At the DFT (LDA) level, Ca2MnCl6 (R-3) shows a heat of formation of -2.06 eV per atom.
According to rev-vdW-DF2, AsCl3 (R-3) (at 2 GPa) has a lowest q = 0 optical phonon frequency ν_opt (minus sign if imaginary) of 76.25 cm⁻¹.